First-principles data

- third saddle point in the aqueous-phase reaction of F⁻ with the Si-Ge bond of Si(GeH3)(OH)2-GeH3 (SiGe cluster model), no further explicit waters, etchant at 1 mol/L, associative path; at this point: H transfer: B3LYP-D4/C-PCM Si-Ge distance (bond to the leaving group) 4.138 Å, magnitude of the imaginary frequency 1354 cm-1
- monoclinic zirconium dioxide, Zn replacing Zr (Zn_Zr), in the q = -2 charge state: HSE06 (partly with r2SCAN force constants) + T-matrix (remark: not checked against measurements; the defect's scattering is probably a little low; a charged defect's resonance can depend on the cell's size; the host's anharmonic force constants fit less well than usual) lowest resonant phonon-scattering frequency (sharp or broad, from the scattering phase shifts) 2.7 THz
- wet-etch reaction in which aqueous HF2⁻ breaks the Ge-Ge bond of germanium modeled as a GeH2(GeH3)-GeH3 cluster, extra explicit H2O: 2, etchant: 1 mol/L, pathway: direct, no adduct: ωB97M-V/SMD//B3LYP-D4 (remark: this method missed its lab check) Gibbs energy of the reactant complex relative to the separated reactants (25 °C) 28.7 kJ/mol, Gibbs energy of the transition state relative to the separated reactants (2 Ge-F bonds form, Ge-Ge breaks and H transfer, 25 °C) 145.7 kJ/mol, Gibbs energy of the product complex relative to the separated reactants (25 °C) 29.5 kJ/mol
- Al(CH3)2Cl adsorbed on Al/Ni-terminated NiAl(110) precovered with 3.0 (EtCp) per nm², 1.64 nm² cell: RPBE//rev-vdW-DF2 (remark: the same calculation in rev-vdW-DF2 missed its lab check on clean surfaces; it may split as it lands) adsorption energy (negative if bound) 0.30 eV
- Al(N(CH3)2)I2 adsorbed on Al/Cu-terminated η2-CuAl(001) (axes b < c < a): detailed balance with unit sticking on optB88-vdW//rev-vdW-DF2 (remark: the same calculation in rev-vdW-DF2 missed its lab check on binding energies) log10 of the desorption rate constant in s⁻¹ (200 °C) -11.3, log10 of the desorption rate constant in s⁻¹ (300 °C) -6.1, log10 of the desorption rate constant in s⁻¹ (400 °C) -2.5
- rupture of the silicon-silicon bond of SiH2-SiH2 by the aqueous OH⁻ anion in the SiH2(SiH2)4 ring used to model amorphous silicon, associative pathway, 3 additional explicit waters, etchant concentration 1 mol/L: ωB97M-V/SMD//B3LYP-D4 (remark: this method missed its lab check) Gibbs energy barrier at 25 °C (largest rise from the reactants or any minimum reached first) 53.2 kJ/mol, log10 of the Eyring rate per bond in s⁻¹ (25 °C, 1 mol/L of etchant) 3.5, log10 of the second-order Eyring rate constant per bond in L mol⁻¹ s⁻¹ (25 °C, dilute limit) 3.5
- the aqueous cleavage of the Si-O bond of Si(OH)F2-OSiH3 (a cluster model of SiO2) by F⁻, 4 further explicit waters, etchant at 1 mol/L, associative path: PBE0-D3(BJ)/SMD//B3LYP-D4 (remark: this method missed its lab check; the change with temperature is unreliable) log10 of the Eyring rate per bond in s⁻¹ (80 °C, 1 mol/L of etchant) 3.5
- diamond cubic Si [Fd-3m], B on Si's site next to Se on Si's site, charge 0, spin 1/2, about Cs symmetry, nucleus: Se with 1 B at 2.38 Å and 3 Si at 2.51 to 2.54 Å, part of the defect, 2.53 Å from the atom with the most spin: HSE06 (remark: probably depends on the cell's size) net spin on the atom (in its Voronoi cell) 0.023 electrons, net s spin on the atom (in its PAW sphere) 0.046 electrons, net p spin on the atom (in its PAW sphere) -0.023 electrons, net d spin on the atom (in its PAW sphere) 0.001 electrons
- 4H-silicon carbide, B–Mg complex (B_C–Mg_Si), 4H polytype, charge 0, spin 1/2, on the hexagonal site of Si and the quasi-cubic site of C, about C1 symmetry, nucleus: Si with 4 C at 1.86 to 1.88 Å, 1.86 Å from the atom with the most spin: PBEsol on HSE06 geometries (remark: this charge is never the stable one) net spin on the atom (in its Voronoi cell) 0.005 electrons
- theta-aluminum oxide, Si replacing Al (Si_Al), Al site in a shell of 4 O, mean radius 1.77 Å, charge states 0 and -1 with net moments of 1 μB and 0 μB respectively: HSE06 (remark: one charge is never the lowest (negative U); such values missed their lab check) relaxation energy (charge 0, from the geometry of charge -1) 1.94 eV, Huang Rhys factor (charge 0, from the geometry of charge -1) 27, effective phonon energy (charge 0, along the 0/-1 configuration coordinate) 66 meV, effective phonon energy (charge -1, along the 0/-1 configuration coordinate) 69 meV, emission width at 0 K (hole capture at charge -1) 0.90 eV
- uncovered (0001) face of cobalt, Cl atom (bonded to Ti, and to Co of the surface; one of 2 alike) of intact adsorbed TiCl4, adsorbed at a surface density of 1.19 × 10¹⁴ per cm²: r2SCAN+rVV10 bond length Cl-Ti 2.37 Å, bond length Cl-Co (to the surface) 2.42 Å, height above the adsorbate-free surface's top heavy atom 2.5 Å
- transition-state structure for N diffusing into the Ru(10-11) slab, adsorbed N at 4.5 nm⁻² (3/cell), least-bound atom only, rest left on the surface, connecting its best site in the top 2.15 Å with its best site 2.15–4.3 Å into the slab: rev-vdW-DF2 largest displacement of a host atom (in the cell, from all its N atoms together) 0.33 Å, strain energy of the host lattice (in the cell, from all its N atoms together) 1.93 eV
- second transition state in the aqueous cleavage of the Si-O bond of SiF3-OAl(OH)3⁻ (a cluster model of a silicate of Al) by H3PO4, 3 further explicit waters, etchant at 1 mol/L, associative path; at this point: H transfer: ωB97M-V/SMD//B3LYP-D4 Si-O Wiberg bond order (bond to the leaving group) 0.66, intrinsic atomic orbital charge on the central Si 2.02 e, intrinsic atomic orbital charge on the leaving O -0.97 e
- c-boron phosphide, Mo replacing B (Mo_B), neutral charge state, 1 unpaired electron, defect concentration 1 × 10²⁰ cm⁻³: r2SCAN + T-matrix and Boltzmann transport (remark: this method missed its lab check; leaves out scattering by the defect's spin or reorientation; rough, as its electronic state depends on the k-points) reduction of the lattice thermal conductivity at 300 K 73 %, added thermal resistivity at 300 K 5.6 m K/kW
- sinoite (disilicon dinitride oxide), Cu replacing Si (Cu_Si), charge -3, atom: Si with 1 O at 1.55 Å and 3 N at 1.77 to 1.78 Å, 3.1 Å from the defect: PBEsol ΔSCF on r2SCAN geometries (remark: such values missed their lab check; the frozen core may make Si's shifts 10 to 20% too large) core-level Si 2p binding-energy shift (relative to the perfect crystal) -2.76 eV
- Sc-doped tetragonal (P42/nmc) HfO2 with Sc on 12.5% of cation sites and compensating vacancies on 3.12% of O sites, lattice-matched to the polar phase's (001) plane under 0% biaxial strain, own minimum-energy orientation, cation disorder from a single Hf28Sc4O62 SQS: LDA (remark: the same calculation in r2SCAN+rVV10 missed its lab check; the tetragonal cell is distorted, and is tetragonal only on average) mean static permittivity (at fixed strain) 29.8, static permittivity normal to the film (at fixed strain, with its fourfold axis in the film's plane) 32.8, lowest principal static permittivity (at fixed strain) 20.0, middle principal static permittivity (at fixed strain) 32.7, highest principal static permittivity (at fixed strain) 36.8
- zincblende gallium arsenide [F-43m], Be–vacancy complex (Be_Ga–V_As), M_tot = 0 μ_B at q = +2, M_tot = 1 μ_B at q = +1: DD-r2SCAN (remark: one charge is never the lowest (negative U); such values missed their lab check) vertical emission energy if radiative (electron capture at charge +2) 0.52 eV, vertical photoionization energy (hole release from charge +2) 0.83 eV
- diffusion of the pair of substitutional Sb and a vacancy on Si sites along the (011) twin boundary in C54 TiSi2, a, b, c in order of increasing length: r2SCAN (remark: not checked against measurements) segregation energy from the same defect in bulk TiSi2 (negative if bound) -0.96 eV
- bare (110) face of RuAl, N atom (bonded to 2 H and C, and to Ru of the surface) of intact adsorbed EtNH2, adsorbed at a surface density of 1.00 × 10¹⁴ per cm²: RPBE ΔSCF on r2SCAN+rVV10 geometries (remark: not checked against measurements) core-level N 1s binding-energy shift (relative to N bonded to 2 H and C in gaseous EtNH2, after adding the adsorbate-free surface's work function) -0.25 eV
- F diffusion along the coincidence interface of Ir(111) with Si-terminated 3C-SiC(111), 4:3 supercell match, relative rotation 30°, with the strain (1.9% and 1.9%) applied to SiC: r2SCAN (remark: this method missed its lab check; an idealized interface) energy of the substitutional F above the most stable state of F there 0.00 eV, energy of the pair of substitutional F and a vacancy on Ir sites above the most stable state of F there 0.07 eV, energy of the interstitial F above the most stable state of F there 1.42 eV
- a-InGaZnO4 (cooling rate 3 K/ps), metal atom (of those within 4 Å) whose 1s level changes most at interstitial H (charge +1): r2SCAN ΔSCF (remark: not checked against measurements; a learned potential made the glass; without the cell's charged background, about 0.2 eV higher per unit of positive charge; some sites include a lasting rearrangement of the glass) core-level In 3d binding-energy shift (relative to its element's mean in the defect-free film, mean over the 9 sites where it's bonded to 5 O) 0.30 eV, core-level In 3d binding-energy shift (relative to its element's mean in the defect-free film, mean over the 9 sites where it's bonded to 6 O) 0.10 eV
- ordered In0.25Al0.75P [P-43m], Ge replacing Al (Ge_Al), atomically ordered alloy, each species in equilibrium with its pure elemental phase: HSE06 (remark: not checked against measurements) formation energy with Fermi level in mid gap 1.56 eV, most stable charge with Fermi level in mid gap 1 e, formation energy with Fermi level at valence band top (charge +1) 0.35 eV, formation energy with Fermi level at valence band top (charge 0) 2.46 eV
- aqueous cleavage of the Si-O bond of Si(OSiH3)2(O⁻)-OSiH3 (a cluster model of SiO2 in an alkali) by F⁻, associative pathway, 3 additional explicit waters, etchant concentration 1 mol/L: ωB97M-V/SMD//B3LYP-D4 (remark: this method missed its lab check; a structure keeps a stray imaginary mode; continuum solvation is poor at so high a charge) electronic energy of the second transition state relative to the separated reactants (Si-O forms and Si-O breaks) -2.1 kJ/mol
- amorphous gallium-zinc oxide (5:1 Ga:Zn), O atom (bonded to 3 Ga; 3.23 Å from the defect) at an O vacancy with one H 3.9 Å away (charge +1; as H on metal; the missing O was bonded to 3 Ga; the metals nearest to the vacant site are Ga at 1.8 Å, Ga at 2.1 Å, Ga at 2.4 Å, Ga at 2.9 Å and Ga at 3.2 Å): r2SCAN (remark: not checked against measurements; a learned potential made the glass; without the cell's charged background, about 0.2 eV higher per unit of positive charge; with the core hole its sign may differ) initial-state O 1s binding-energy shift (relative to its element's mean in the defect-free film) -0.18 eV, initial-state O 1s binding-energy shift (relative to the same atom without the defect) -0.24 eV
- β-Si3N4(0001) with 6.0 NH2 and 6.0 NH per nm², reaction N-Zr(NH2)2(NMe2)* + NH3 → N-Zr(NH2)3* + HNMe2 (co-reactant's ligand exchange; following N-H* + Zr(NMe2)4 → N-Zr(NMe2)3* + HNMe2 and then N-Zr(NMe2)3* + NH3 → N-Zr(NH2)(NMe2)2* + HNMe2 and then N-Zr(NH2)(NMe2)2* + NH3 → N-Zr(NH2)2(NMe2)* + HNMe2; the grafted Zr is bonded to one N, one NH and one NH2 of the surface), 1.50 nm² cell: HSE06-D3(BJ)//r2SCAN+rVV10 (remark: not checked against measurements; includes a rearrangement of the surface) adsorption energy before reaction (negative if bound) -0.74 eV
- Cl-covered Ge(001)-2×1, reaction AsH3(g) + Cl* → AsH2* + HCl(g) (exchange with a surface group; the two bonds swap partners) at a surface Sn atom next to Ge, 2.56 nm² cell: transition-state theory on ωB97M-V//r2SCAN+rVV10 (remark: not checked against measurements) log10 of the rate of crossing the barrier in s⁻¹ (from the gas at 1 Torr, per free site, 300 °C) -4.0, log10 of the rate of crossing the barrier in s⁻¹ (from the gas at 1 Torr, per free site, 400 °C) -3.1, log10 of the rate of crossing the barrier in s⁻¹ (from the gas at 1 Torr, per free site, 500 °C) -2.4, log10 of the rate constant of crossing the barrier in s⁻¹ (from the adsorbed state, 300 °C) 4.4, log10 of the rate constant of crossing the barrier in s⁻¹ (from the adsorbed state, 400 °C) 5.5, log10 of the rate constant of crossing the barrier in s⁻¹ (from the adsorbed state, 500 °C) 6.4
- a single Pt adatom on θ-TaN(0001), with a full layer of NH in the places of the next N: rev-vdW-DF2 (remark: an idealized termination) distance to the nearest N atom (at its lowest site) 1.98 Å, height above the clean surface's outermost atom (at its lowest site) 1.03 Å, Bader charge (at its lowest site) -0.23 e, magnitude of its Hirshfeld spin moment (at its lowest site) 0.00 μB
- Pca2₁ HfO2 with Sc on 6.25% and P on 6.25% of the cation sites, fully relaxed, single Hf28Sc2P2O64 SQS: HSE06 mean static permittivity (at fixed strain) 24.3, static permittivity along the long axis a (at fixed strain) 19.4, static permittivity along b (at fixed strain) 25.0, static permittivity along the polar axis c (at fixed strain) 28.4
- amorphous indium-gallium oxide (1:5 In:Ga), O atom (bonded to 1 In and 2 Ga; 2.88 Å from the defect) at an O vacancy (charge +2; the missing O was bonded to 3 Ga; nearest metals Ga at 2.1 Å, Ga at 2.3 Å, Ga at 2.7 Å, Ga at 2.7 Å and Ga at 3.8 Å): LAK on r2SCAN geometries (remark: such values missed their lab check; a learned potential made the glass) quadrupole coupling C_Q of ¹⁷O -3.53 MHz
- wurtzite GaN [P63mc], Nb on Ga's site, charge +1, spin 1/2, about C1 symmetry, nucleus: Ga with 4 N at 1.93 to 1.96 Å, 3.28 Å from the atom with the most spin, the higher in isotropic coupling's size of 2 such: PBEsol on HSE06 geometries quadrupole coupling eQVzz/h of ⁶⁹Ga 10.3 MHz, net spin on the atom (in its Voronoi cell) 0.013 electrons
- bixbyite indium(III) oxide [Ia-3], Zn replacing In (Zn_In), In(C2) site, charge 0, 1 unpaired electron, defect density 1×10^20 cm^-3: HSE06 (partly with r2SCAN force constants) + T-matrix and Boltzmann transport (remark: the same calculation in r2SCAN missed its lab check; leaves out scattering by the defect's spin or reorientation; the change in the bonds probably reaches beyond the atoms calculated) reduction of the lattice thermal conductivity at 300 K 19 %, added thermal resistivity at 300 K 18 m K/kW
- TaF adsorbate on the Si termination of TaSi2(10-12) with an existing SiCl adlayer (2.6 SiCl nm⁻²), in-plane cell area 1.53 nm²: r2SCAN+rVV10//rev-vdW-DF2 (remark: the same calculation in rev-vdW-DF2 missed its lab check on clean surfaces) formation energy (against Ta(s), HF(g) and H2(g)) -2.31 eV, change in adsorption energy from the clean surface (positive if weaker) -0.48 eV